(010) monoclinic GeSi2N4 surface (P2_1/m), d_slab = 4.4 Å by PBEsol => γ_surf 2.72 J/m2